{"formula": "C6H5N3O2", "sg": "P212121", "xc": "r2SCAN+rVV10", "N 2p PDOS per atom integrated over occupied states": 2.5, "centre of gravity of the occupied N 2p states with respect to the top of the valence band [eV]": -7.65}
{"formula": "Ag2Ga7 intermetallic", "sg": "P-31m", "xc": "DFT-r2SCAN", "Ag 4d PDOS per atom integrated over occupied states": 9.7, "mean energy of the filled silver 4d states measured from the Fermi level [eV]": -5.45, "Ga 4s PDOS per atom integrated over occupied states": 1.2, "mean energy of the filled gallium 4s states measured from the Fermi level [eV]": -5.64, "Ga 4p PDOS per atom integrated over occupied states": 2.0, "mean energy of the filled gallium 4p states measured from the Fermi level [eV]": -4.36}
{"formula": "YAu6Ga intermetallic", "sg": "C2/m", "xc": "DFT-r2SCAN", "Ga 4p PDOS per atom integrated over occupied states": 2.5, "mean energy of the filled gallium 4p states measured from the Fermi level [eV]": -4.12}
{"formula": "C8H10O8P2U", "sg": "P21/c", "xc": "r2SCAN+rVV10", "U 6d PDOS per atom integrated over occupied states": 1.7, "centre of gravity of the occupied U 6d states with respect to the top of the valence band [eV]": -4.22, "U 5f PDOS per atom integrated over occupied states": 2.5, "centre of gravity of the occupied U 5f states with respect to the top of the valence band [eV]": -2.55, "H 1s PDOS per atom integrated over occupied states": 0.6, "centre of gravity of the occupied H 1s states with respect to the top of the valence band [eV]": -5.52}